{"formula": "P on Si's site with added H near the interface of HfO2/SiO2 on Si(001)", "case": "3.1 Å into the Si from interface 1, the upper (001) face of Si against SiO2", "xc": "HISS", "remark": "one site in one model; the passivant doesn't stay bonded at the defect; not checked against measurements", "binding energy E_b with respect to a free H atom (E_F at the Si VBM, E_b > 0 if bound) [eV]": 1.19, "dissociation energy to release a free H atom with the Fermi level at midgap of Si (positive if bound) [eV]": 1.29, "BE relative to gas-phase atomic H (E_C − E_F = 0 in Si, positive = favorable binding) [eV]": 2.00}
{"formula": "H-decorated O vacancy near the interface of amorphous Al2O3 on amorphous SiO2", "case": "5.2 Å into the amorphous Al2O3 from interface 1", "xc": "HISS", "remark": "one site in one model; includes a wider rearrangement of the stack; the carrier is trapped on other atoms nearby; its depth differs with its charge; not checked against measurements", "E_b(H) at constant q = +1 (vs. free H atom, E_b > 0 means bound) [eV]": 3.69}
{"formula": "Pt on Si's site with added H near the interface of SiO2 on Si0.75Ge0.25(001) strained to Si", "case": "3.4 Å into the Si0.75Ge0.25 from interface 1", "xc": "DFT-r2SCAN", "remark": "one site in one model; not checked against measurements", "E_b(H) at constant q = +1 (vs. free H atom, E_b > 0 means bound) [eV]": 2.46, "E_b(H) at constant q = 0 (vs. free H atom, E_b > 0 means bound) [eV]": 2.31, "E_b(H) at constant q = -1 (vs. free H atom, E_b > 0 means bound) [eV]": 2.61, "E_b(H) at constant q = -2 (vs. free H atom, E_b > 0 means bound) [eV]": 2.53, "E_b vs. free H atom (E_F = E_V of Si0.75Ge0.25, positive when bound) [eV]": 2.31, "binding energy with respect to free atomic hydrogen for a mid-gap Fermi level in Si0.75Ge0.25 (positive means favourable) [eV]": 2.52}
{"formula": "vacancy on an O site with H incorporated, near the interface of Al2O3 on InAs(001) with In termination", "case": "0.4 Å into the amorphous Al2O3 from interface 1, the upper cation-terminated (001) face of InAs against Al2O3", "xc": "HISS", "remark": "one site in one model; not checked against measurements", "E_b(H) at constant q = 0 (vs. free H atom, E_b > 0 means bound) [eV]": 2.25}
{"formula": "•Al≡N3 dangling bond with an added H, near the interface of Si3N4 on polar-face Al0.25Ga0.75N", "case": "0.7 Å into the Al0.25Ga0.75N from interface 1, the metal face, (0001), of Al0.25Ga0.75N against Si3N4", "xc": "HISS", "remark": "one site in one model; a lower structure may be missing; not checked against measurements", "binding energy with respect to free atomic hydrogen for a mid-gap Fermi level in Al0.25Ga0.75N (positive means favourable) [eV]": 2.34, "H removal energy referenced to the free atom at E_F = E_v + E_g of Al0.25Ga0.75N (positive if bound) [eV]": 3.73}
{"formula": "C_O with added H near the a-SiO2/a-InGaZnO4 interface", "case": "2.5 Å into the amorphous InGaZnO4 from interface 2", "xc": "HISS", "remark": "one site in one model; includes a wider rearrangement of the stack; an unsure charge correction; the passivant doesn't stay bonded at the defect; its depth differs with its charge; not checked against measurements", "E_b(H) at constant q = +5 (vs. free H atom, E_b > 0 means bound) [eV]": 4.57}
{"formula": "Au_Si + H near the Si4O5N2/Si(001) interface", "case": "3.4 Å into the Si from interface 1", "xc": "DFT-HSE06", "remark": "one site in one model; not checked against measurements", "BE relative to gas-phase atomic H (E_C − E_F = 0 in Si, positive = favorable binding) [eV]": 2.25}
{"formula": "H-decorated O vacancy near the interface of amorphous HfO2 on amorphous SiO2", "case": "1.5 Å into the amorphous SiO2 from interface 1", "xc": "DFT-HSE06", "remark": "one site in one model; the defect moves or rebonds away from this site; includes a wider rearrangement of the stack; not checked against measurements", "detachment energy of hydrogen as a free atom when the Fermi level lies at the conduction band edge of amorphous HfO2 [eV]": 4.37}
{"formula": "O dangling bond (backed by one Si) with added H near the interface of SiO2 on Si(001) under 1.5% biaxial tension", "case": "5.4 Å into the amorphous SiO2 from interface 1", "xc": "DFT-r2SCAN", "remark": "one site in one model; a lower structure may be missing; the same calculation in HSE06 missed its lab check", "binding energy E_b with respect to a free H atom (E_F at the Si VBM, E_b > 0 if bound) [eV]": 4.86, "dissociation energy to release a free H atom with the Fermi level at midgap of Si (positive if bound) [eV]": 4.61, "BE relative to gas-phase atomic H (E_C − E_F = 0 in Si, positive = favorable binding) [eV]": 4.35}
{"formula": "(V_O + H) near the interface of amorphous SiO2 with overlying orthorhombic Hf0.5Zr0.5O2(100)", "case": "0.3 Å into the orthorhombic Hf0.5Zr0.5O2 from interface 2", "xc": "DFT-r2SCAN", "remark": "one site in one model; the defect moves or rebonds away from this site; the passivant doesn't stay bonded at the defect; a nearby site is lower; a lower state of another sort isn't counted; includes a wider rearrangement of the stack; its depth differs with its charge; not checked against measurements", "binding energy (positive if bound) relative to a free H atom (Fermi level at the VBM of orthorhombic Hf0.5Zr0.5O2) [eV]": 3.92}
{"formula": "C_O with added H near the a-Al2O3/a-InGaZnO4 interface", "case": "6.3 Å into the amorphous InGaZnO4 from interface 2", "xc": "DFT-HSE06", "remark": "one site in one model; the defect moves or rebonds away from this site; an unsure charge correction; its depth differs with its charge; the passivant doesn't stay bonded at the defect; not checked against measurements", "H binding energy with E_F at the valence band edge of a-InGaZnO4 (free-atom reference, positive = bound) [eV]": 4.83, "binding energy of H relative to a free H atom (positive if bound), Fermi level at midgap of amorphous InGaZnO4 [eV]": 3.52, "detachment energy of hydrogen as a free atom when the Fermi level lies at the conduction band edge of amorphous InGaZnO4 [eV]": 2.21}
{"formula": "C_O with added H near the a-Al2O3/a-In3GaZn2O8 interface", "case": "2.3 Å into the amorphous In3GaZn2O8 from interface 1", "xc": "HISS", "remark": "one site in one model; a nearby site is lower; a lower state of another sort isn't counted; includes a wider rearrangement of the stack; the passivant doesn't stay bonded at the defect; an unsure charge correction; not checked against measurements", "detachment energy of hydrogen as a free atom when the Fermi level lies at the conduction band edge of amorphous In3GaZn2O8 [eV]": 3.02}